a-InZnO (In:Zn = 1:5), Zn atom (bonded to 4 O at 1.98 to 2.00 Å), defect-free, quenched sample 3 by LAK on r2SCAN geometries (remark: such values missed their lab check; a learned potential made the glass; the sign means little, as η is near 1) => ⁶⁷Zn C_Q 6.6 MHz
clean Mo(110), N atom (bonded to 2 H and C, and to Mo of the surface) of intact adsorbed MeNH2, coverage 0.89 per nm² by PBEsol ΔSCF on r2SCAN+rVV10 geometries (remark: not checked against measurements) => core-level N 1s binding-energy shift (relative to N bonded to 2 H and C in gaseous MeNH2, after adding the adsorbate-free surface's work function) -0.41 eV
N_O defect near the interface of SiO2 with the polar faces of GaN, 0.7 Å into the amorphous SiO2 from interface 1, the Ga face, (0001), of GaN against SiO2, at a site bonded to 2 Ga + 1 Si, Fermi level at the VBM of GaN, against N2 molecules and O2 molecules by HISS (remark: one site in one model; not checked against measurements) => formation energy, charge state +1 3.37 eV, formation energy, charge state 0 4.54 eV, formation energy, charge state -1 7.01 eV
clean Cu2O(111) surface, Si atom (in C6H16NSi; bonded to 2 H and N, and to O and Cu of the surface) of reacted SiH3(NiPr2) (split into C6H16NSi (on Cu and O) and H (on Cu)), coverage 0.81 per nm² by PBEsol ΔSCF on r2SCAN+rVV10 geometries (remark: its lab check passed, but had no case like this; another termination may be more stable; the surface is metastable, as it has a lower form; includes a rearrangement of the slab; other products may be lower) => BE(Si 2p3/2) relative to E_vac of the surface prior to adsorption (single-line experimental calibration) 106.65 eV
gaseous GaMe2(hmds)⁻, doublet, anion of: (bis(trimethylsilyl)amido)dimethylgallium by ωB97X-D3(BJ) => zero point energy (ZPE) 8.166 eV
niobium metal [Im-3m], Ti-O pair (Ti on Nb's site and interstitial O), 108-site supercell, 1.95 Å apart, sharing 4 host neighbours, O beside 5 Nb by DFT (r2SCAN) => d_min(O-Nb) 2.08 Å
F/AlN(0001) at θ = 0.75 F per surface Al, surface Al atom (bonded to 3 N and F; 1.8 Å below the adsorbate-free surface's top heavy atom; Al-N 1.87 to 1.93 Å, Al-F 1.91 Å) beside intact adsorbed Hf(NMe2)4, coverage 1.00 per nm² by r2SCAN ΔSCF on r2SCAN+rVV10 geometries (remark: its lab check passed, but had no case like this; the slab has an unscreened polarization field; partly dissociated, with a bond stretched by over 18%; a bond of the surface opens) => Al 2p3/2 final-state shift vs. the substrate line 0.17 eV
reaction Ru(CH2CHCHCH2)(PhEt)* + O* → Ru(PhEt)* + CH2CHCHCH2O* on Ru(10-15) precovered with 5.9 O per nm², 1.69 nm² cell, PhEt: ethylbenzene by r2SCAN+rVV10//rev-vdW-DF2 (remark: the same calculation in rev-vdW-DF2 missed its lab check on clean surfaces' barriers; the layer rearranges into a higher form than its reference, and a lower one may exist; the search may have missed a lower arrangement of the layer; only an estimate, as no saddle converged; the clean surface's cell may differ in width; the clean surface's value is doubtful) => TS energy shift, covered minus clean surface, gas-referenced 2.10 eV
β-Si3N4(0001) surface terminated with 6.0 NH2 and 6.0 NH per nm², band of the rock of CH3 bonded to C (mixed with the rock of CH3 bonded to N; the higher in wavenumber of 2 such; 2 modes per cell) at the reacting site before the step N-Hf(NH2)(NEtMe)2* + NH3 → N-Hf(NH2)2(NEtMe)* + HNEtMe (earlier: Hf(NEtMe)4 binds at N-H and loses NEtMe as HNEtMe, then NH3 replaces the grafted group's NEtMe with NH2, releasing HNEtMe), 1.5 nm² cell by rev-vdW-DF2 (remark: not checked against measurements) => out-of-plane IR intensity per cell 0.7 km/mol
antipolar orthorhombic (Pbca) Hf0.25Zr0.75O2 with Ba on 3.12% of the cation sites and compensating vacancies on 1.56% of the O sites, stress-free, one quasi-random Zr24Hf7BaO63 cell by HSE06 on r2SCAN+rVV10 geometries (remark: not checked against measurements) => ΔE relative to the polar Pca2_1 phase -10.4 meV per formula unit
the gas-phase reaction Zn(C2H5)2 → Zn(C2H5) + C2H5 by rev-vdW-DF2//PBE0-D3(BJ) (remark: not checked against measurements) => molar reaction enthalpy at 298 K 255.0 kJ/mol
first intermediate in the aqueous cleavage of the Si-N bond of Si(NHSiH3)(NH2)2-NHSiH3 (a cluster model of silicon nitride) by OH⁻ with N(CH3)4⁺, 3 further explicit waters, etchant at 1 mol/L, its parts already together, associative path; at this point: adduct by ωB97M-V/SMD//B3LYP-D4 => Si(central)–N(leaving) Wiberg index 0.71, charge of the central Si in Knizia's intrinsic atomic orbital scheme 1.69 e, q_IAO(leaving N) -1.17 e, Wiberg bond order (WBO) of the new silicon–oxygen bond 0.47
wurtzite gallium(III) nitride [P6_3mc], P_N–Sc_Ga, net spin 1 μB at charge +1 and 0 μB at charge 0 by DD-r2SCAN (remark: the pair isn't bound at some charges; such values missed their lab check) => vertical photoluminescence energy for electron capture at charge +1 2.60 eV, vertical photoionization energy for hole emission from charge state +1 1.09 eV
mixed adlayer of H2S, SH and H on sphalerite-structure ZnS(110), formed by adsorbing one molecule per top-layer Zn and dissociating a third of the molecules, band of the free S-H stretch of weakly hydrogen-bonded SH2 bonded to Zn (one mode per cell) at the reacting site after the step S-H* + HfCl4 → S-HfCl3* + HCl, 1.2 nm² cell by DFT (PBEsol) (remark: the product may have lower forms) => average length of the stretching bonds 1.359 Å
diamond(111), with one H on each top C atom, after replacing 9.1 H per nm² by Cl, removal of one surface atom as CCl4(g), 0.88 nm² cell by RPBE//r2SCAN+rVV10 (remark: not checked against measurements; an upper bound; its electronic state is in doubt) => lowest removal energy found among the sites, with any ligands supplied by the surface 3.57 eV
F/a-Al2O3 at 7.2 F atoms nm⁻², surface Al atom (bonded to 4 O and F, and to O of the adsorbate; 1.8 Å below the adsorbate-free surface's top heavy atom) beside intact adsorbed RuO4, coverage 0.90 per nm² by r2SCAN+rVV10 (remark: one small patch, and a learned potential made the glass; the surface is metastable, as it has a lower form) => shortest Al-O bond distance 1.83 Å, distance from Al to its farthest bonded O neighbor 2.04 Å, d(Al–F) 1.83 Å, bond length between surface Al and adsorbate O 1.98 Å